- Sb4SeS5 (Cm, no. 8): PBEsol+D3 energy of mixing from Sb2S3 and Sb2Se3 in the R-3m structure -3.463 meV/atom